We ran r²SCAN on GaMo2NbB4 (Pmmm, no. 47) and found that its enthalpy of formation is -0.50 eV/atom.

We ran r²SCAN on Rh2PdAlSi2 (Pnma) and found that its enthalpy of formation is -0.77 eV/atom.

We ran r²SCAN on Sn4CrTi2 (P-1, no. 2) and found that its enthalpy of formation is -0.15 eV/atom.

We ran r²SCAN on IrSr2SiSe6 (P2_1, no. 4) and found that its enthalpy of formation is -1.17 eV/atom.

We ran r²SCAN+rVV10 on Ca4PbTe5 (I4/m) and found that its enthalpy of formation is -1.63 eV/atom.

When AlMnSi (Cmcm, no. 63) (no spin) is calculated with r²SCAN, the enthalpy of formation is 0.15 eV/atom.

We ran r²SCAN on CsCl-type AuCs (Pm-3m, no. 221) and found that its enthalpy of formation is -0.37 eV/atom.

When ZrTa2O7 (P-1) is calculated with r²SCAN+rVV10, the enthalpy of formation is -3.29 eV/atom.

We ran r²SCAN on Sn2Ge (R-3m, no. 166) and found that its enthalpy of formation is 0.24 eV/atom.

We ran r²SCAN on SrGePN3 (P3_121, no. 152) and found that its enthalpy of formation is -0.77 eV/atom.

We ran r²SCAN on Pr2ZnIn (Fm-3m) and found that its enthalpy of formation is -0.47 eV/atom.

We ran r²SCAN on Hf6V2Ge (P-3m1) and found that its enthalpy of formation is -0.10 eV/atom.

We ran r²SCAN+U on Ga3TiO6 (R-3m) and found that its enthalpy of formation is -2.24 eV/atom.

Experimentally, Bi2O3 (monoclinic, P21/c) has a formation enthalpy of -574 kJ/mol (298 K). When Bi2O3 (R32) is calculated with r²SCAN, the enthalpy of formation is -1.09 eV/atom.

When wolframite-type VInO4 (P2/c, no. 13) is calculated with r²SCAN, the enthalpy of formation is -2.22 eV/atom.

When W7Ti (P4/mmm, no. 123) is calculated with r²SCAN, the enthalpy of formation is -0.07 eV/atom.

We ran r²SCAN+U on Fe3Mg8Cu9Sb4O27 (P1, no. 1) and found that its enthalpy of formation is -1.85 eV/atom.

When Cd3Cr9TeS15 (Pm) is calculated with HSE06, the enthalpy of formation is -0.96 eV/atom.

When Zn2Mg3O5 (P3m1, no. 156) is calculated with r²SCAN, the enthalpy of formation is -2.38 eV/atom.

When Ag2Se (P212121) is measured, the formation enthalpy is -38 kJ/mol, or -0.131 eV/atom (298 K). We ran HSE06 on Ag2Se (C2/m, no. 12) and found that its enthalpy of formation is -0.17 eV/atom.

When Cs6LiTl5Sn7 (Cm) is calculated with r²SCAN, the enthalpy of formation is -0.29 eV/atom.

We ran HSE06 on BaV3NS4 (P21) and found that its enthalpy of formation is -1.53 eV/atom.

We ran r²SCAN on Fe2Pd3Pt3 (R-3m) and found that its enthalpy of formation is -0.24 eV/atom.

We ran r²SCAN+rVV10 on Zn2Y2Se5 (Cm, no. 8) and found that its enthalpy of formation is -1.57 eV/atom.

In the lab, ThC (Fm-3m) shows a formation enthalpy of -29.6 kcal/mol (298.15 K, combustion calorimetry). We ran r²SCAN on ThC (Cmcm, no. 63) and found that its enthalpy of formation is -0.30 eV/atom.

When Ga7C (P-3m1, no. 164) is calculated with r²SCAN, the enthalpy of formation is 0.22 eV/atom.

We ran r²SCAN+rVV10 on MoGaSbSe5 (P2_1/c, no. 14) and found that its enthalpy of formation is -0.56 eV/atom.

When ScMnMg3N4 (P2/m, no. 10) is calculated with r²SCAN, the enthalpy of formation is -1.06 eV/atom.

When Ni2MnV5 (P-4m2, no. 115) is calculated with r²SCAN, the enthalpy of formation is -0.17 eV/atom.

We ran r²SCAN on SrCu3O3 (P1) and found that its enthalpy of formation is -1.23 eV/atom.

We ran r²SCAN on TaFe2Ca2N5 (P2_1/c, no. 14) and found that its enthalpy of formation is -0.89 eV/atom.

When Ti6O (P-31m) is calculated with r²SCAN, the enthalpy of formation is -0.88 eV/atom.